compound  case  theory  remark  activation barrier (from the adsorbed state) [eV]  transition-state energy (relative to the separated reactants) [eV]
Si(100)-(2×1), with one H on each dimer atom  reaction Si-H* + HfCp2Cl2 → Si-Cl* + HfH(C5H5)2Cl (HfCp2Cl2 = dichlorobis(cyclopentadienyl)hafnium), 1.18 nm² cell  rev-vdW-DF2//r2SCAN+rVV10  r2SCAN+rVV10 missed its lab check on barriers  1.27  0.74